Calculated properties

* Si7Sn3 (I-4m2), biaxial ε_∥ = -1%, (001) plane: HSE12s DOS within ~0.2 eV of E_F 0.079 states/eV per atom, E(ε) − E(0) 2.176 meV/atom, avg. in-plane stress (+ = tension) -1.469 GPa
* NiPb2YZn (I-4m2): GGA-PBEsol DOS within ~0.2 eV of E_F 0.299 states/eV per atom
* Ag2NiAl3 (P4/mmm): GGA-PBEsol DOS within ~0.2 eV of E_F 0.229 states/eV per atom, Hill shear modulus 40.37 GPa, Young's modulus (Voigt–Reuss–Hill average) 109.4 GPa, elastic stiffness c11 163.8 GPa, elastic stiffness c12 115.9 GPa, elastic stiffness c13 111.9 GPa
* PPt3Y (P4mm), biaxial ε_∥ = -3%, (001) plane: MS-PBEl DOS within ~0.2 eV of E_F 0.353 states/eV per atom, E(ε) − E(0) 32.24 meV/atom, avg. in-plane stress (+ = tension) -10.82 GPa
* TaSi (Pnma): r2SCAN+rVV10 DOS within ~0.2 eV of E_F 0.465 states/eV per atom
* CdPt2Sr2 (Immm): rev-vdW-DF2 DOS within ~0.2 eV of E_F 0.438 states/eV per atom
* AsBi2GaIn2 (I-4m2): GGA-PBEsol DOS within ~0.2 eV of E_F 0.092 states/eV per atom, Hill shear modulus 18.35 GPa, Young's modulus (Voigt–Reuss–Hill average) 48.21 GPa, elastic stiffness c11 69.42 GPa, elastic stiffness c12 25.75 GPa, elastic stiffness c13 34.38 GPa
* MoAlSi (Fdd2): SOGGA DOS within ~0.2 eV of E_F 0.600 states/eV per atom
* CuGeSr (P63/mmc), biaxial ε_∥ = +0.8%, (11-20) plane: HSE DOS within ~0.2 eV of E_F 0.435 states/eV per atom, E(ε) − E(0) 0.522 meV/atom, avg. in-plane stress (+ = tension) 0.572 GPa
* SeV2 (P4/nmm): rVV10 DOS within ~0.2 eV of E_F 0.891 states/eV per atom
* RuRhGaGe (F-43m): MS2 DOS within ~0.2 eV of E_F 0.205 states/eV per atom, mean Fermi speed 3.968 10⁵ m/s
* NiTa2W (P4/mmm): HSEsol DOS within ~0.2 eV of E_F 0.594 states/eV per atom, mean Fermi speed 4.056 10⁵ m/s
* Fe3Ga (Immm), -1% uniaxial strain along [010]: DFT-LDA DOS within ~0.2 eV of E_F 1.214 states/eV per atom, mean Fermi speed 1.765 10⁵ m/s, electron spin polarization in an energy window around E_F 2.18 %, max. atomic spin moment m_s 1.728 μB; vs measured: unstrained Fe3Ga (Fm-3m): ordered moment 2.18 μB (for Fe, 298 K, site D)
* NbPdGa (P-6m2): HSE DOS within ~0.2 eV of E_F 0.344 states/eV per atom, mean Fermi speed 2.548 10⁵ m/s
* 2H-VS2 (P63/mmc): SCAN DOS within ~0.2 eV of E_F 0.147 states/eV per atom, electron spin polarization in an energy window around E_F -59.86 %, max. atomic spin moment m_s 1.019 μB
* Y3Pt2Ga (P4/mmm): rev-vdW-DF2 DOS within ~0.2 eV of E_F 0.628 states/eV per atom
* NiSi4Ti (R-3m): SCAN+rVV10 DOS within ~0.2 eV of E_F 0.321 states/eV per atom
* FeGeRhRu (F-43m): PBEsol+SOC DOS within ~0.2 eV of E_F 0.809 states/eV per atom, max. atomic spin moment m_s 3.001 μB, magnitude of the largest atomic orbital magnetic moment 0.080 μB
* Al2Ba2GeSiZn4 (Amm2): GGA-PBEsol DOS within ~0.2 eV of E_F 0.360 states/eV per atom
* BiPTe (C2/m), under 1 GPa: rVV10 DOS within ~0.2 eV of E_F 0.513 states/eV per atom
* AuAlS2 (I4/mcm): AM05 DOS within ~0.2 eV of E_F 0.165 states/eV per atom
* Rh2In3 (P-3m1): rMS-RPBEl DOS within ~0.2 eV of E_F 0.649 states/eV per atom
* Ca6GaInO2 (Fm-3m), under 1 GPa: GGA-PBEsol DOS within ~0.2 eV of E_F 0.740 states/eV per atom
* Ag3In2La (Cmmm): HISS+SOC DOS within ~0.2 eV of E_F 0.374 states/eV per atom
* C4SiTaV2 (P3m1): TM DOS within ~0.2 eV of E_F 0.595 states/eV per atom
* MgHg3S2Se2 (R3m): HSE DOS within ~0.2 eV of E_F 0.239 states/eV per atom
* Mg5Si (P-62m): r²SCAN (remark: doubtful) DOS within ~0.2 eV of E_F 0.366 states/eV per atom
* FeIr7 (Fm-3m), under 5 GPa: HISS (remark: not the ground state; doubtful) DOS within ~0.2 eV of E_F 0.551 states/eV per atom
* Al3CuIr2Y3 (P-62m): HISS DOS within ~0.2 eV of E_F 0.413 states/eV per atom
* Ga2GeRh2 (P-3m1): r²SCAN DOS within ~0.2 eV of E_F 0.463 states/eV per atom, direction-averaged ω_p 5.782 eV, ab-plane unscreened plasma frequency 6.216 eV, c-axis Drude plasma frequency 4.798 eV, orientation-averaged ρλ product 10.13 10⁻¹⁶ Ω m², ρλ figure of merit for basal-plane transport 8.925 10⁻¹⁶ Ω m²
* Au4GePd4 (I4/mmm): GAM DOS within ~0.2 eV of E_F 0.404 states/eV per atom
* PtW (Pmma): DFT-LDA DOS within ~0.2 eV of E_F 0.668 states/eV per atom, mean Fermi speed 3.948 10⁵ m/s